Computed values

Compound  Symmetry  Functional  Result
CuPO$_3$F·2H$_2$O  P2$_1$/c  r²SCAN+U+rVV10  V$_{zz}$(F) 16.9 ×10²¹ V/m²; F-site field-gradient asymmetry parameter 0.03
Sr$_2$YPd$_4$Ge$_3$  P$\bar{4}$m2  DFT-r2SCAN  plasma energy 3.48 eV; root-mean-square Fermi velocity 4.70 ×10⁵ m/s; λ × ρ$_0$ 19.7 ×10⁻¹⁶ Ω m²; min. plasma freq. 2.34 eV; largest intraband plasma frequency 3.93 eV; ρλ product along the best axis 15.2 ×10⁻¹⁶ Ω m²
ScZr$_2$Ti$_3$N$_6$  C2/m  DFT-r2SCAN  average net Bader charge per Sc atom 1.77 e; average net Bader charge per Zr atom 2.02 e; average net Bader charge per Ti atom 1.84 e; average net Bader charge per N atom -1.89 e
La$_3$Pd$_4$In$_7$  C2/m  DFT-r2SCAN  elastic modulus c$_{11}$ 123 GPa; elastic modulus c$_{12}$ 61.9 GPa; elastic modulus c$_{13}$ 58.7 GPa; elastic modulus c$_{22}$ 119 GPa; elastic modulus c$_{23}$ 72.7 GPa; elastic modulus c$_{33}$ 113 GPa
ZrPtZn$_{11}$  C2/m  DFT-r2SCAN  (ρλ)_max (worst transport axis) 19.6 ×10⁻¹⁶ Ω m²
CaBiO$_3$  R$\bar{3}$  DFT-r2SCAN  V/N 15.1 Å^3/atom
CdSbP  C2  DFT-HSE06  calculated smallest valence-to-conduction band separation at the same k-point 1.36 eV; calculated electronic band gap E$_g$ with SOC included 0.70 eV; calculated lowest direct energy gap with spin–orbit effects 1.27 eV
Mg5InGa6  Immm  DFT-r2SCAN  V/N 19.0 Å^3/atom